Calculated properties

DFT (r2SCAN) predicts that RbNi(CN)2Cl (I4/mmm, tetragonal) has a magnetic moment per atom of 0.00 μB per atom.

vdW-DF3-opt2 predicts that 3R-moly disulfide has a calculated direct band gap of 1.73 eV.